First-principles data

Q: What does HSE06 give for NiPd2Pt2Fe5 [P4mm]?
A: The density of states N(E) averaged over approximately EF ± 0.2 eV is 0.421 states/eV per atom, the spin polarization near the Fermi level is -50.77 % and the largest local spin magnetic moment μ_spin is 3.425 μ_B.

Task: estimate the GAM result for the (0 0 1) face of Zr2Y2N3 [C2/m] (11.1 Å slab).
Answer: work function 3.51 eV

Task: estimate the PBEsol result for a P_S center (site 2 of 6) in a sheet of ordered W0.8Mo0.2S1.2Te0.8 (1 of 18 replaced).
Answer: net spin magnetisation per cell 0.998 μ_B and largest local spin magnetic moment μ_spin 0.170 μ_B

Task: estimate the HSE06 result for Bi2Si3O9 [P63/m].
Answer: lattice parameter a 6.870 Å and c-axis lattice parameter 9.617 Å

Q: What does PBEsol give for Si substituting for Al in purple plague (AuAl2) [Fm-3m] (1 in 16)?
A: The ΔE_sub is 0.71 eV.

Q: What does r2SCAN give for a Hf_Ti center in GaNiCoTi [F-43m] (1 of 8 replaced)?
A: The lattice parameter a is 5.872 Å, the average nearest-neighbor distance at the 8-coordinate dopant site is 2.594 Å and the volume change per atom is 1.398 %.

Task: estimate the HISS result for the (1 0 0) face of Sn4In2NiSc2 [Cmmm] (6.3 Å slab) (remark: doubtful: it includes the strain energy of another functional's geometry).
Answer: surface energy γ 1.01 J/m²

Task: estimate the HISS result for the (0 1 0) face of RhIrW [P21/m] (10.8 Å slab).
Answer: density of states N(E) averaged over approximately EF ± 0.2 eV 0.582 states/eV per atom

Q: What does PBEsol give for ordered Sn0.4Ge0.6S0.2Te0.5Se0.3 [Pm]?
A: The calculated electronic band gap is 0.00 eV.

Task: estimate the r2SCAN result for a Bi_Pt center in PtTiSr2O6 [I4/m] (1 of 4 replaced) (remark: doubtful).
Answer: ΔE_sub 0.13 eV

Q: What does r2SCAN give for a Zn_Ga center in GaNiF6 [R-3] (1 of 4 replaced) (remark: doubtful)?
A: The ΔE_sub is 2.88 eV.

Task: estimate the r2SCAN result for a Cl_Br center in a sheet of CaOBr (1 of 8 replaced).
Answer: ΔE_sub -0.49 eV

Task: estimate the r2SCAN result for a neutral Li_i center in ordered Cd0.6Hg0.4S0.8Te0.2 [Imm2] (30-atom supercell, elemental reference states).
Answer: defect formation enthalpy ΔHf -0.64 eV

Q: What does r2SCAN+rVV10 give for the (001) surface of YNiAu [P21/c] (13.7 Å film)?
A: The work function is 3.87 eV.

Q: What does r2SCAN+D3(BJ)-ATM give for the (1 1 0) face of ScYN2 [I41/amd] (6.6 Å slab)?
A: The valence band maximum below the vacuum level is 3.15 eV.

Q: What does r2SCAN give for Cu3Co3Pt2 [C222]?
A: The Hill-averaged Poisson ratio is 0.370, the aggregate compressional wave velocity VP is 4.552 km s⁻¹, the transverse elastic wave velocity in the polycrystal is 2.068 km s⁻¹ and the Debye characteristic temperature from elastic data is 299.1 K.

Task: estimate the LDA result for the (1 0 0) face of BiPbO2F [P21/m] (12.3 Å slab).
Answer: calculated lowest direct bandgap 2.553 eV

Task: estimate the r2SCAN+D3(BJ) result for the (1 0 0) face of Ca2AsH [P4/nmm] (4.4 Å slab).
Answer: surface energy γ 0.68 J/m²

Task: estimate the PET-MAD-S 1.6 (machine-learned potential) result for SnPb2SeTe2 [P3m1].
Answer: average volume per atom 32.5 A^3/atom

Q: What does r2SCAN give for PdRu5Zr6 [Immm]?
A: The E_form is -0.68 eV per atom.

Task: estimate the r2SCAN result for Ge2Si [P21].
Answer: average volume per atom 20.0 A^3/atom

Task: estimate the SCAN+rVV10 result for Pb substituting for Al in Heusler MnFe2Al [Fm-3m] (1 in 8) (remark: not the ground state; doubtful: the result may owe much to the strain of another method's geometry).
Answer: density of states N(E) averaged over approximately EF ± 0.4 eV 1.019 states/eV per atom, spin polarization near the Fermi level -21.19 %, net spin magnetisation per cell 48.47 μ_B and largest local spin magnetic moment μ_spin 2.260 μ_B

Task: estimate the LDA result for CrVNb2 [Cmmm].
Answer: density of states N(E) averaged over approximately EF ± 0.4 eV 1.343 states/eV per atom

Q: What does HSE12s give for Sc2ZnN [Cmcm]?
A: The calculated electronic band gap is 0.00 eV.

Q: What does r2SCAN+SOC give for Sn substituting for Al (next to 6 Rh and 2 Ru) in RuRh5Al6 [Immm] (1 in 12) (remark: doubtful)?
A: The density of states N(E) averaged over approximately EF ± 0.4 eV is 0.258 states/eV per atom.

Task: estimate the r2SCAN result for a neutral Vac_In center (5-fold site) in a sheet of In3BiTe6 (40-atom host supercell).
Answer: vertical height h between the lowest and highest atoms 11.28 Å, average outward movement of the atoms coordinating the defect site 0.020 Å and maximum displacement of a host atom from its unrelaxed position 2.448 Å

Q: What does HSEsol give for the (1 1 0) face of calcium silicon nitride [I-42d] (9.2 Å slab)?
A: The valence band maximum below the vacuum level is 5.15 eV.

Task: estimate the HSE06 result for Nb4N5 [I4/m].
Answer: density of states N(E) averaged over approximately EF ± 0.4 eV 0.168 states/eV per atom

Task: estimate the r2SCAN result for a neutral Mo_Te center in ordered MoSe1.5Te0.5 [R3m] (24-atom supercell, elemental reference states) (remark: doubtful: it includes the strain energy of another functional's geometry).
Answer: defect formation enthalpy ΔHf 3.91 eV

Q: What does r2SCAN give for a neutral Ir-on-La antisite in La3IrNi2Sn3 [P31m] (27-atom cell, from the pure elements)?
A: The defect formation enthalpy ΔHf is 3.46 eV.

Q: What does rev-vdW-DF2 give for the (11-20) face of Zn2CdSe2Te [P3m1] (4.2 Å slab) (remark: doubtful: it includes the strain energy of another functional's geometry)?
A: The surface energy γ is 0.33 J/m².

Task: estimate the PBEsol result for Ni6RhW [I4/mmm].
Answer: c13 210.1 GPa, c33 301.8 GPa, c44 162.9 GPa, largest local spin magnetic moment μ_spin 0.298 μ_B, Hill-averaged Poisson ratio 0.310 and aggregate compressional wave velocity VP 5.844 km s⁻¹